formula  space group  system  theory  remark  result
AlCSc$_{2}$Y  #123  Zr on the Y site, 1-in-8 replacement  SOGGA  doubtful: the average over energy may be far from the value at the Fermi level itself, and can even change the other way  density of electronic states g(E) within roughly 0.4 eV on either side of the Fermi level 0.376 states/eV per atom
Hf2TiCu4Si4  C2/m  neutral Ti-on-Cu antisite, 33-atom cell  DFT (PBEsol)  -  density of electronic states g(E) within roughly 0.4 eV on either side of the Fermi level 0.452 states/eV per atom
TiTe4  P4/mcc  -  OFR2  -  density of electronic states g(E) within roughly 0.4 eV on either side of the Fermi level 0.342 states/eV per atom
As$_{2}$CoLa  #12  Fe on the Co site, 1-in-8 replacement  DFT (r2SCAN)  doubtful: the cells may differ in a second way, such as a distortion that only some of them made, so their differences needn't come from the stated change  density of electronic states g(E) within roughly 0.4 eV on either side of the Fermi level 0.582 states/eV per atom; spin polarization near the Fermi level -2.89 %; net spin magnetic moment per cell 9.959 μ_B
BaCd$_{2}$  #74  Rb on the Ba site, 1-in-8 replacement  vdW-DF3-opt1  -  density of electronic states g(E) within roughly 0.4 eV on either side of the Fermi level 0.762 states/eV per atom
HfMoO4  Cmmm  neutral Mo vacancy, 24-atom cell  TM  -  density of electronic states g(E) within roughly 0.4 eV on either side of the Fermi level 0.183 states/eV per atom; net spin magnetic moment per cell 2 μ_B; largest on-site spin moment 1.487 μ_B
Hf5Zr2N7  I4/mmm  C substituting for N (site 2 of 4), 14.3% C  DFT (PBEsol)  -  density of electronic states g(E) within roughly 0.4 eV on either side of the Fermi level 0.280 states/eV per atom
CrPt6In  P4/mmm  Mn substituting for Cr, 1 in 4  hybrid DFT (HSE06)  -  density of electronic states g(E) within roughly 0.4 eV on either side of the Fermi level 0.529 states/eV per atom; spin polarization near the Fermi level 13.06 %; net spin magnetic moment per cell 18.01 μ_B; largest on-site spin moment 4.374 μ_B